[r2SCAN+rVV10 shifted to the HSE06 gap] FrRbI2 (space group R-3m): refractive index n (λ → ∞) = 1.71, electronic dielectric constant = 2.94, refractive index n (λ = 589 nm) = 1.75, birefringence Δn at long wavelengths = 0.005, birefringence at a wavelength of 589 nm = 0.006, Abbe number V_d = 27